Computed values

* V-Ru-Ag-Zn compound VRuAgZn (space group F-43m): r2SCAN meta-GGA mean density of states in a window of roughly ±0.2 eV centred on EF 0.678 states/eV per atom, ⟨vF⟩ 3.174 10⁵ m/s, spin polarization near the Fermi level 30.22 %, maximum spin magnetic moment on a single atom 1.798 Bohr magnetons
* NbP₂ (niobium diphosphide) (space group C2/m), biaxially strained by +0.5% in the (001) plane: SCAN+rVV10 energy relative to the unstrained structure 0.471 meV atom⁻¹, average in-plane stress (σxx + σyy)/2 (tensile > 0) 1.646 GPa